First-principles data

r2SCAN predicts that the Ru(hcp)/Mo(bcc) interface in the (0001)/(110) orientation (sequence from the lowest layer up, 15:14 near-coincidence of surface cells, strains within 1.4%, 11° rotation between one crystal's close-packed rows and the next's) (remark: an idealized interface) has a lower ruthenium net Bader charge per unit area of -3.1 e/nm² and a net charge per unit area of the top Mo from Bader analysis of 3.1 e/nm².